Calculations on tetragonal BaSrTi$_2$O$_6$ in P4/mmm, tetragonal (on the lattice of BaSrHf2O6) with GGA-PBEsol yield a mean electron effective mass of 0.62 m_e.